Simulation summary

r2SCAN+rVV10 gives the reaction [C2H5O]* + HfCl4 → Cl* + [C2H5O]HfCl3 at a full inhibitor layer of ethanol (bound by EtOH → C2H5O* + ½ H2; 6.7 per nm²), less one molecule per cell, on bare TiN(100) surface (lateral cell area: 1.78 nm²) (remark: not checked against measurements; in the adsorbed product the ligand only bridges to the surface) an adsorbed-product state energy with respect to the isolated reactants of -1.49 eV. r2SCAN+rVV10//rev-vdW-DF2 gives AlH(CH3)Cl* dissociation to AlH(CH3)* + Cl* on the IrAl(110) surface exposing both Al and Ir (remark: this method puts whole depositions too far uphill; a bond is so stretched that an adsorbate may be little more than its pieces) a reaction energy for separately adsorbed reactants and products of 0.16 eV. r2SCAN+rVV10 gives the reaction MoCl5 → MoCl4* + Cl* at a full inhibitor layer of ethanol (bound by EtOH + OH* → C2H5O* + H2O; 3.4 per nm²), less one molecule per cell, on native oxide of molybdenum, modeled as amorphous MoO3 with 4.1 OH per nm² (lateral cell area: 1.46 nm²) (remark: not checked against measurements; one patch of a glass that a learned potential made) an adsorbed-product state energy with respect to the isolated reactants of -1.67 eV. optB88-vdW//rev-vdW-DF2 predicts that SiH2Cl2* dissociation to SiH2Cl* + Cl* on the NiSi(111) surface exposing both Ni and Si (remark: not checked against measurements) has a reaction energy for separately adsorbed reactants and products of -1.31 eV. optB88-vdW//rev-vdW-DF2 gives H loss from adsorbed MoO2(NH3)Br to give MoO2(NH2)Br* and H* on β-Mo2N(001) with Mo/N termination (remark: this method puts whole depositions too far uphill) a reaction energy for separately adsorbed reactants and products of -1.04 eV. optB88-vdW//rev-vdW-DF2 predicts that the dissociation of adsorbed MoH2 into adsorbed MoH and H on Mo(110) (remark: this method puts whole depositions too far uphill) has a reaction energy for separately adsorbed reactants and products of 0.05 eV. rev-vdW-DF2 predicts that the reaction Al(Me-amd)* → Al* + Me-amd* on Ir(111) (Me-amd: N,N'-dimethylacetamidinate) (remark: this method puts whole depositions too far uphill) has a reaction energy for separately adsorbed reactants and products of 0.40 eV. optB88-vdW//r2SCAN+rVV10 gives the reaction SiMe3(NHSiMe3) → hmds* + H* (by N-H scission, opening one of the surface's Si-O bonds; SiMe3(NHSiMe3) = hexamethyldisilazane) on amorphous SiO2 with 4.1 OH per nm² (1.45 nm² cell) (remark: not checked against measurements; one patch of a glass that a learned potential made; the slab has a lower form) an adsorbed-product state energy with respect to the isolated reactants of -0.83 eV. RPBE//r2SCAN+rVV10 gives the etch step HCl(g) → Cl (on 1 Ta) + H (on 1 C) (HCl breaking its H-Cl bond) on bare TaC(100) surface (lateral cell area of 1.29 nm²) (remark: not checked against measurements) a ΔE_rxn (separated reactants → product) of -0.77 eV. r2SCAN+rVV10 predicts that the reaction [C5H7O2]* + Hf(NEtMe)4 → NEtMe* + [C5H7O2]Hf(NEtMe)3* (Hf(NEtMe)4 = tetrakis(ethylmethylamido)hafnium) at a full inhibitor layer of acetylacetone (enol) (bound by Hacac + OH* → C5H7O2* + H2O; 3.3 per nm²) on amorphous HfO2 with 6.7 OH per nm² (1.19 nm² cell) (remark: not checked against measurements; a product has no bond to the surface, and might desorb; one patch of a glass that a learned potential made) has an adsorbed-product state energy with respect to the isolated reactants of -0.54 eV. rev-vdW-DF2//r2SCAN+rVV10 gives the etch step (*Si)2(*SiCl)SiCl → the surface without it + SiCl2(g) (SiCl2 leaving, with its neighbour's Cl; once the site has reacted with 1 Cl2) on clean Si(100)-p(2×2) with buckled dimers (lateral cell area of 1.18 nm²) (remark: not checked against measurements; for the first to leave a perfect terrace; it's only for a move to another site) a ΔE to the adsorbed final state, prior to desorption of 2.40 eV. r2SCAN+rVV10//rev-vdW-DF2 predicts that SiClCH3* dissociation to SiCH3* + Cl* on the CoSi(100) surface exposing both Co and Si (remark: not checked against measurements; the slab's lower magnetic state isn't used) has a reaction energy for separately adsorbed reactants and products of 0.11 eV.